Simulation summary

compound, system, theory, remark, result
Mo(110) (clean surface), "reaction MoCl5 → MoCl4* + Cl* at a full inhibitor layer of butanethiol (bound by BuSH → C4H9S* + ½ H2; 5.9 per nm²), 1.54 nm² cell, gas at 10 Pa", transition-state theory on rev-vdW-DF2//r2SCAN+rVV10, "not checked against measurements; each molecule is taken to wait as the bound ion; from a constrained structure, not a true saddle; its electronic state is in doubt; the inhibitors move aside, over an unknown barrier; the top may be a constrained point on the way into the layer; with estimated vibrations", "log10 k_r (reverse reaction, k_r in s⁻¹) at 400 °C -1.2"
Ru(0001) (clean surface), "reaction Ru(cymene)(chd) → C16H21Ru* + H* (by C-H scission; Ru(cymene)(chd) = (1,3-cyclohexadiene)(p-cymene)ruthenium) at a full inhibitor layer of bis(dimethylamino)dimethylsilane (bound by SiMe2(NMe2)2 → SiC6H17N2* + ½ H2; 1.9 per nm²), less one molecule per cell,, 1.57 nm² cell, gas at 10 Pa", transition-state theory on optB88-vdW//r2SCAN+rVV10, "not checked against measurements; a spectator ligand has slipped on or left its metal; from a constrained structure, not a true saddle; the top may be a constrained point on the way into the layer; with estimated vibrations", "log10 k_r (reverse reaction, k_r in s⁻¹) at 250 °C -2.3"
W(110) (clean surface), "reaction Mo(MeCp)(CO)2(NO) → O* + C8H7MoNO2* (Mo(MeCp)(CO)2(NO) = dicarbonyl(methylcyclopentadienyl)(nitrosyl)molybdenum) at a full inhibitor layer of acetic acid (bound by AcOH → C2H3O2* + ½ H2; 7.4 per nm²), less one molecule per cell,, 1.48 nm² cell, gas at 10 Pa", transition-state theory on rev-vdW-DF2//r2SCAN+rVV10, "not checked against measurements; a product has no bond to the surface, and might desorb; its electronic state is in doubt; with estimated vibrations", "log10 k_r (reverse reaction, k_r in s⁻¹) at 250 °C -12.2"
clean TiN(100) surface, "reaction HfCl4 → HfCl3* + Cl* at a full inhibitor layer of butanal (bound by butanal → C4H7O* + ½ H2; 5.6 per nm²), 1.78 nm² cell, gas at 10 Pa", transition-state theory on rev-vdW-DF2//r2SCAN+rVV10, not checked against measurements; an unconfirmed saddle; other bonds change too; with estimated vibrations, "log10 k_r (reverse reaction, k_r in s⁻¹) at 250 °C 5.0"